[r²SCAN] K7Mn2O6I3 (space group P-6): atomic volume = 32.4 Å³/atom
[HSEsol] monoclinic potassium sodium aluminum sulfide (KNaAl2S4) (space group C2): atomic volume = 24.9 Å³/atom
[r²SCAN] orthorhombic copper vanadium sulfide (CuVS3) (space group Pnma): ΔEf = -0.73 eV/atom
[r²SCAN] monoclinic CuFeO(PO4) (space group C2/c): largest altermagnetic splitting between spin-up and spin-down bands = 0.33 eV, average AM spin splitting = 0.067 eV, altermagnetic (AM) stabilisation energy ΔE = min(E_non-AM) − min(EAM) = 22.5 meV per magnetic atom
[PBE] trigonal Y-Mg-Pt-Sn compound YMgPt2Sn (space group P3m1): ρ_calc = 9.53 g/cm3, cohesion energy = 4.84 eV/atom, DOS at EF = 0.47 per eV per atom
[r2SCAN+U] hexagonal Na3LaMn3O3(AsO4)3 (space group P63/m) (remark: the magnetic order is undecided): maximum atomic magnetic moment μ_max = 3.34 μ_B, μ_0M_s = 0.42 T
[PBE] Zr3W (space group Pm-3n): atomic volume = 20.7 Å³/atom
[PBE] hexagonal cesium bismuth fluoride (CsBi2F7) (space group P63/mmc): total magnetic moment per atom = 0.00 Bohr magnetons per atom
[r²SCAN] cubic Sc-Cu compound ScCu5 (space group F-43m): atomic volume = 13.2 Å³/atom
[r2SCANh] rhombohedral cesium lithium arsenide (CsLi2As) (space group R-3m): ΔEf = -0.73 eV/atom
[r2SCAN+U] RbMoO2 (space group R-3m): maximum atomic magnetic moment μ_max = 1.80 μ_B, μ_0M_s = 0.00 T, ferromagnetic stabilization energy relative to the lowest competing magnetic order = -39 meV per magnetic atom
[r²SCAN] Ba2LaSbO6 (space group R-3): ρ_calc = 6.48 g/cm3, energy above the convex hull of competing phases = -78 meV/atom, cohesion energy = 5.60 eV/atom
[r²SCAN] tetragonal barium magnesium thorium oxide (Ba5Mg2Th2O11) (space group I4/mmm): atomic volume = 16.8 Å³/atom
[HSE06] orthorhombic potassium magnesium indium antimonide (KMgInSb2) (space group Pmc21): calculated minimum direct band gap = 0.60 eV
[r²SCAN] orthorhombic titanium vanadium boride (Ti5V2B12) (space group Immm): atomic volume = 8.6 Å³/atom
[PBE] tetragonal monocalcium ferrite (space group I-4): atomic volume = 15.4 Å³/atom